First-principles data

According to BEEF-vdW, Ag5 Se4 (I4/m) has a near-Fermi-level density of states (DOS, window half-width ≈ 0.2 eV) of 0.493 states/eV per atom.
According to HSE06, the (11-20) surface of Sr2AsCl (R-3m) (8.9 Å film) has a specific surface energy of 0.66 J m⁻².
At the OFR2 level, Al2 Au2 Y1 (I4/mmm) (remark: doubtful: it includes the strain energy of another functional's geometry) shows an E_form of -0.74 eV atom⁻¹.
According to HSE12s, a sheet of Pt3 S8 Sn1 (P2/m) (2 layers thick) has a theoretical Eg (direct) of 2.342 eV.
At the HISS level, Mo2 Nb1 W3(110) surface (Imma) (8.1 Å slab) shows a near-Fermi-level density of states (DOS, window half-width ≈ 0.2 eV) of 0.544 states/eV per atom.
According to HISS, La1 P1 Pd1(11-20) surface (P6_3/mmc) (8.5 Å slab) has a CBM depth below vacuum of 2.83 eV.
At the r²SCAN-L level, Au substituting for Ir (site 1 of 2) in TaIr (Pmma) (1 in 12) (remark: doubtful: it includes the strain energy of another functional's geometry) shows an energy of substitution of 1.43 eV.
At the PET-OMAD-S (machine-learned potential) level, La1 Sb6 Y5 (C2/m) shows an atomic volume of 29.5 A^3/atom.
At the SG4 level, As3 Bi1 Te3 (Cm) shows an atomic volume of 26.5 A^3/atom.
At the optB88-vdW level, a substitutional gold impurity at the aluminum site (Au_Al) in α2-trititanium aluminide (site fraction 1/6) (remark: doubtful: it includes the strain energy of another functional's geometry) shows an energy of substitution of 0.37 eV.
At the PBEsol level, a neutral nitrogen monovacancy (V_N) (site 1 of 3) in C3 N5 Ti8 (P-1) (calculated in a cell of 32 atoms) shows a near-Fermi-level density of states (DOS, window half-width ≈ 0.4 eV) of 0.335 states/eV per atom.
According to r²SCAN, HfPd2Au (P4/mmm) has a near-Fermi-level density of states (DOS, window half-width ≈ 0.4 eV) of 0.319 states/eV per atom.